CsReF8 (P4/nmm), holes
functional: r²SCAN + spin-orbit coupling
remark: The holes are so heavy that they may hop rather than move in bands, which the calculation assumes
(PF/τ)_max (300 K): 2.2 ×10¹⁰ W/(m K² s)
(PF/τ)_max (600 K): 1.3 ×10¹⁰ W/(m K² s)
(PF/τ)_max (900 K): 1.0 ×10¹⁰ W/(m K² s)

Bi2OSe2 (Cmc2_1), free holes
functional: HSE06 + spin-orbit coupling
maximum PF/τ at 300 K with a Seebeck coefficient of at least 100 μV/K in magnitude: 5.7 ×10¹⁰ W/(m K² s)
maximum PF/τ at 600 K with a Seebeck coefficient of at least 100 μV/K in magnitude: 19 ×10¹⁰ W/(m K² s)

La2Zr2O5S2 (I4/mmm), free holes
functional: HSE06 + spin-orbit coupling
(PF/τ)_max (300 K): 5.8 ×10¹⁰ W/(m K² s)
(PF/τ)_max (600 K): 15 ×10¹⁰ W/(m K² s)
(PF/τ)_max (900 K): 35 ×10¹⁰ W/(m K² s)

AgNO3 (R3m), electrons
functional: HSE06 + spin-orbit coupling
(PF/τ)_max (300 K): 5.7 ×10¹⁰ W/(m K² s)
(PF/τ)_max (600 K): 17 ×10¹⁰ W/(m K² s)
(PF/τ)_max (900 K): 31 ×10¹⁰ W/(m K² s)

ZnTi(SO4)3 (R3c), electrons
functional: r²SCAN + spin-orbit coupling
remark: The electrons are so heavy that they may hop rather than move in bands, which the calculation assumes
(PF/τ)_max (300 K): 8.4 ×10¹⁰ W/(m K² s)
(PF/τ)_max (600 K): 6.9 ×10¹⁰ W/(m K² s)
(PF/τ)_max (900 K): 5.7 ×10¹⁰ W/(m K² s)

Ca2ZnN2 (I4/mmm), free carriers (electrons)
functional: r²SCAN + spin-orbit coupling
remark: The undoped crystal's own electrons and holes change the coefficient by 10 μV/K or more up to 10¹⁹ per cm³ at 900 K, and the second set's often at heavier doping and lower temperature too. Those values hang on the gap, and on giving electrons and holes the same relaxation time. r2SCAN usually makes a gap too narrow. HSE06 gives these bands a gap of 1.63 eV
(PF/τ)_max (300 K): 21 ×10¹⁰ W/(m K² s)
(PF/τ)_max (600 K): 40 ×10¹⁰ W/(m K² s)
(PF/τ)_max (900 K): 59 ×10¹⁰ W/(m K² s)

monoclinic Y2MoO6, free holes
functional: HSE06 + spin-orbit coupling
(PF/τ)_max (300 K): 9.1 ×10¹⁰ W/(m K² s)
(PF/τ)_max (600 K): 12 ×10¹⁰ W/(m K² s)
(PF/τ)_max (900 K): 15 ×10¹⁰ W/(m K² s)

Ti2FeNiSb2 (R3m), free holes
functional: HSE06 + spin-orbit coupling
(PF/τ)_max (300 K): 28 ×10¹⁰ W/(m K² s)
(PF/τ)_max (600 K): 66 ×10¹⁰ W/(m K² s)
(PF/τ)_max (900 K): 82 ×10¹⁰ W/(m K² s)